Calculated properties

| compound | symmetry | functional | formation enthalpy [eV per atom] |
|---|---|---|---|
| trigonal KAgSnF6 | P312, trigonal | r2SCAN | -2.51 |